DFT-HSE06 predicts that a neutral As-site vacancy (8-fold site) in Be4NaAs3 (R-3m, rhombohedral) (calculated in a cell of 32 atoms) has a theoretical width of the largest electronic gap close to E_F of 0.609 eV and a theoretical gap between the highest occupied and lowest unoccupied levels of 0.000 eV.
DFT-r2SCAN predicts that NiAs-type ScTe (P63/mmc) has an a-axis lattice constant of 4.160 Å and a c-axis lattice parameter of 6.884 Å. In the lab, it shows a = 4.12, c = 6.748 Å (NiAs type).
DFT-r2SCAN gives B2PSb (R3m, rhombohedral) an E_form of 0.1 eV/atom.
DFT (LDA) gives Ag3Cu3Ti4 (Amm2, orthorhombic) (remark: not the ground state) a net magnetic moment μ of 0.1 μ_B/atom.
DFT-HSE06 predicts that a neutral P-site vacancy (next to 2 Ga and 2 In) in Ga2In6P3As5 (P1, triclinic) (calculated in a cell of 32 atoms) has a theoretical width of the largest electronic gap close to E_F of 0.501 eV and a theoretical gap between the highest occupied and lowest unoccupied levels of 0.000 eV.
HISS gives P on the Se site (site 2 of 4) in Mo4TaS6Se4 (Cm, monoclinic) (1 out of 8) an electronic DOS in a window of about ±0.4 eV centered on the Fermi energy of 0.197 states/eV per atom.
DFT-PBEsol predicts that the (101) surface of ScMn2Ga4 (I4/mmm) (11.9 Å film) has a surface formation energy of 1.5 J/m^2.
DFT-PBEsol gives AgNa2AsS4 (I-4, tetragonal) a lowest zone-center optical phonon frequency (negative if imaginary) of 37.44 cm^-1.
MS0 predicts that PtY3Mg3Si2 (P31m, trigonal) has an electronic DOS in a window of about ±0.4 eV centered on the Fermi energy of 0.351 states/eV per atom.
SevenNet-0+D3(BJ) (machine-learned potential) predicts that ZrAg2Sr2Se5 (C2/m, monoclinic) has an E_form of -1.3 eV/atom.
r²SCAN+D3(BJ)-ATM predicts that the (001) surface of Mg2CuAs2O8 (P-1) (18.6 Å film) has a valence band maximum below the vacuum level of 7.6 eV.
TPSS predicts that C substituting for B in α-MoB2 (P6/mmm) (1 in 16) has an electronic DOS in a window of about ±0.4 eV centered on the Fermi energy of 0.464 states/eV per atom.